Task: estimate the r2SCAN meta-GGA result for an O atom (bonded to 2 In, 1 Ga and 1 Zn; 3.71 Å from the defect) at interstitial H (charge -1; as a hydroxyl; nearest metals Ga at 2.4 Å, In at 2.6 Å, Zn at 2.9 Å, Ga at 3.1 Å and Ga at 3.3 Å) in amorphous In-Ga-Zn oxide (In:Ga:Zn = 1:1:2) (remark: not checked against measurements; a learned potential made the glass; metals trap two of the electrons, and in HSE06 such forms are almost never as stable as charge +1; includes a lasting rearrangement of the glass; without the cell's charged background, about 0.2 eV higher per unit of positive charge; with the core hole its sign may differ).
Answer: ΔE_B(O 1s, initial state) with respect to the pristine-film O average 0.41 eV and change in the atom's initial-state O 1s binding energy on introducing the defect -0.07 eV

Task: estimate the HSE06-D3(BJ)//r²SCAN+rVV10 result for the reaction SiH2Cl* → SiH2* + Cl* (decomposition of an adsorbed fragment; the group's Cl moves to a surface Ge atom that is three or more bonds from its site, and its Si atom bonds to a surface Ge atom that is two bonds from its site) at the two atoms of one dimer (Ge-SiH2Cl and Ge-Cl) on otherwise clean 1 ML Ge/Si(001)-(2×1) (2.36 nm² supercell) (remark: not checked against measurements).
Answer: best-site reaction energy to the product, among the sites sampled -0.03 eV

Q: What does LAK on r²SCAN geometries give for an In atom (bonded to 5 O; 3.94 Å from the defect) at interstitial H (charge +1; as a hydroxyl; nearest metals Zn at 2.3 Å, Zn at 2.5 Å, Zn at 2.5 Å, In at 2.6 Å and In at 2.7 Å) in amorphous InGaZnO_x (In/Ga/Zn molar ratio 3/1/2) (remark: such values missed their lab check, which had only other elements; a learned potential made the glass)?
A: The ¹¹⁵In C_Q is 207 MHz.

Q: What does DD-r²SCAN give for Co replacing Ga in monoclinic Ga2O3 (most stable configuration of each charge state) (remark: the supercell may bias an open shell's anisotropy; not checked against measurements)?
A: The slope of defect formation energy vs. (001) biaxial tensile strain, charge state -1, Fermi level at VBM is -85 meV/% and the linear coefficient of E_f(ε) for uniaxial stress in the [100] direction, ε > 0 in tension, charge state -1, ε_F at the VBM is -15 meV/%.